r²SCAN+rVV10 gives a (011̄1) slab of ordered Ge₀.₃₇₅Si₀.₆₂₅ (space group No. 164) an E_surf of 1.36 J/m². r2SCAN predicts that a (131) slab of Pd13 Si2 (space group No. 2) has an E_surf of 1.51 J/m².